{"formula": "HfGeO4", "sg": "C2/m", "case": "on the lattice of TiGeO4", "xc": "G0W0+BSE", "EB of the lowest-lying direct exciton [eV]": 0.676, "power reflection coefficient at 589 nm [%]": 10.64, "index of refraction n for 589 nm light": 1.968}
{"formula": "Cd1 Cs4 Pb2 Zn1", "sg": "C2/m", "xc": "PBEsol+D3(BJ)", "calculated electronic band gap [eV]": 0.17}
{"formula": "Bi2 K2 Li1 Rb3", "sg": "R-3m", "xc": "PET-OMat-S+D3(BJ) (machine-learned potential)", "formation energy from the elements [eV/atom]": -0.38}
{"formula": "Al2 Ga2 N5 Sc1", "sg": "I-4m2", "case": "Imm2 order with 0% unlike pairs", "xc": "HSE06", "relative energy vs. the Imm2 ordering with 40% heteroatomic pairs [meV/atom]": 0.652}
{"formula": "MgGa2SnN4", "sg": "Pmm2", "case": "-3.6% uniaxial strain along [010], other dimensions held", "xc": "HSE06", "mean nearest-neighbour distance [Å]": 1.947, "shortest Ga nearest-neighbour distance [Å]": 1.870, "longest Ga–X distance (X = first-shell neighbor) [Å]": 2.016}
{"formula": "Cu1 Ni6 Ru1", "sg": "P4/mmm", "xc": "LDA", "net magnetization [Bohr magnetons per atom]": 0.04}
{"formula": "Cu4 Hf1 Sc5", "sg": "P4/mmm", "xc": "vdW-DF-cx", "DOS within ~0.2 eV of EF [states/eV per atom]": 0.832}
{"formula": "Co1 Ga5 U1", "sg": "P4/mmm", "case": "+1% biaxial strain in the (001) plane", "xc": "TM", "DOS within ~0.2 eV of EF [states/eV per atom]": 0.516}